Computed values

According to PBEsol, PtNi$_{8}$ in I4/mmm, No. 139 has a net magnetization of 0.61 Bohr magnetons per atom.
Experimentally, unstrained SiO2 (phase not stated) has a band gap of 9.0 eV (300 K). At the DD-r²SCANH level, β-cristobalite SiO$_{2}$ in I$\bar{4}$2d, No. 122 (-1.2% biaxial strain in the (100) plane) shows a computed VBM–CBM gap of 10.64 eV.